## hydroxylated α-cristobalite SiO2(101) (single silanols, 4.9 OH/nm²), band of the Si-O stretch of O bonded to Hf and Si (mixed with the Hf-O stretch of O bonded to Hf and Si; one mode per cell) at the reacting site before the step O-HfCl3* + iPrOH → O-HfCl2(OiPr)* + HCl (earlier: HfCl4 binds at O-H and loses Cl as HCl), 1.6 nm² cell
rev-vdW-DF2 results
remark: not checked against measurements
per-cell infrared absorption intensity for light polarized normal to the surface: 350 km/mol

## HfO2(-111) (monoclinic, clean surface), band of the antisymmetric Hf-O stretch of O bonded to three Hf (mixed with the antisymmetric Hf-O stretch of O bonded to two Hf; skeletal bend at Hf bonded to seven O; one mode per cell) at the reacting site after the step HfCl3* → HfCl2* + Cl* (earlier: HfCl4 dissociates at its bond to Cl), 1.3 nm² cell
PBEsol results
remark: not checked against measurements; the product may have lower forms; less sure, as it couples to atoms that were held; rough, from few k-points
integrated IR absorption intensity per cell, summed over both in-plane polarisations: 850 km/mol

## hydroxylated (10-10)-oriented wurtzite ZnO surface with 3.0 × 10¹⁴ terminal OH, 3.0 × 10¹⁴ bridging OH and 3.0 × 10¹⁴ H2O per cm², band of the Zn-O stretch of OH bonded to Zn (4 modes per cell), 1.3 nm² cell
rev-vdW-DF2 results
remark: not checked against measurements
per-cell infrared absorption intensity for light polarized normal to the surface: 39 km/mol

## amorphous InGaZnO4 with 6.9 OH per nm², band of the skeletal bend at N bonded to two C and Si (the highest in wavenumber of 3 such; one mode per cell) at the reacting site before the step O-SiH2(NEt2)* + H2O → O-SiH2(OH)* + HNEt2 (earlier: SiH2(NEt2)2 binds at O-H and loses NEt2 as HNEt2), 1.2 nm² cell
PBEsol results
remark: not checked against measurements; one small patch, and a learned potential made the glass; rough, from few k-points
integrated IR absorption intensity per cell, summed over both in-plane polarisations: 93 km/mol

## bare MgO(100), band of the rock of CH3 bonded to N (the 3rd highest in wavenumber of 3 such; 2 modes per cell) at the reacting site after the step SiMe3(NMe2) → SiMe3* + NMe2*, 1.4 nm² cell
HSE06-D3(BJ) results
remark: not checked against measurements; the product may have lower forms
per-cell infrared absorption intensity for light polarized normal to the surface: 0.0 km/mol

## NH2/H-terminated GaN(10-10) (one NH2 on each surface Ga, one H on each surface N), band of the Hf-Cl stretch of Cl bonded to Hf (one mode per cell) at the reacting site after the step N-H* + HfCl4 → N-HfCl3* + HCl, 1.0 nm² cell
r2SCAN+rVV10 results
remark: not checked against measurements; the product may have lower forms
per-cell infrared absorption intensity for light polarized normal to the surface: 35 km/mol

## pristine Rh(111), band of the Ti-Cl stretch of Cl bonded to Ti (one mode per cell) at the reacting site before the step TiCl3* → TiCl2* + Cl* (earlier: TiCl4 dissociates at its bond to Cl), 1.0 nm² cell
r2SCAN+rVV10 results
remark: not checked against measurements
per-cell infrared absorption intensity for light polarized normal to the surface: 33 km/mol

## β-Si3N4(0001) functionalized with NH2 at 6.0/nm² and NH at 6.0/nm², band of the antisymmetric N-H stretch of weakly hydrogen-bonded NH2 bonded to Si (2 modes per cell) at the reacting site after the step N-H* + SiPh(OMe)3 → N-SiPh(OMe)2* + MeOH, 1.5 nm² cell
rev-vdW-DF2 results
remark: not checked against measurements; the product may have lower forms
per-cell infrared absorption intensity for light polarized normal to the surface: 16 km/mol

## clean Ge(001)-(2×1) surface, band of the wag of SiH2 bonded to Ge and Si (mixed with the twist of SiH2 bonded to Ge and Si; rock of SiH3 bonded to Si; one mode per cell) at the reacting site after the step Si2H6(g) → Si2H5* + H* (at neighbouring atoms of two dimers in one row (bare Ge and bare Ge)), 2.6 nm² cell
rev-vdW-DF2 results
remark: not checked against measurements; the product may have lower forms
per-cell infrared absorption intensity for light polarized normal to the surface: 15 km/mol

## Si0.5Ge0.5(100) bearing OH at the Si end and H at the Ge end of each dimer, zigzagging along the dimer row, band of the rock of CH3 bonded to N (the 3rd highest in wavenumber of 3 such; 6 modes per cell) at the reacting site after the step O-H* + Hf(NMe2)4 → O-Hf(NMe2)3* + HNMe2, 1.2 nm² cell
r2SCAN+rVV10 results
remark: not checked against measurements; one random arrangement of the alloy; the product may have lower forms
per-cell infrared absorption intensity for light polarized normal to the surface: 2.9 km/mol

## zinc-blende ZnS(110) with 1 ML of H2S (one per surface Zn), one-third dissociated into SH and H, band of the S-H stretch of weakly hydrogen-bonded SH2 bonded to Zn (the 2nd highest in wavenumber of 4 such; one mode per cell), 1.2 nm² cell
PBEsol results
remark: not checked against measurements
per-cell infrared absorption intensity for light polarized normal to the surface: 0.7 km/mol

## otherwise H-passivated (110) surface of Si, band of the Si-H stretch of SiH bonded to Ge and two Si (one mode per cell) at the reacting site after the step SiH2Cl* → SiH* + HCl(g) (at two bonded surface atoms (Ge-SiH2Cl and Ge-H)), 1.3 nm² cell
r2SCAN+rVV10 results
remark: not checked against measurements; the product may have lower forms
per-cell infrared absorption intensity for light polarized normal to the surface: 7.5 km/mol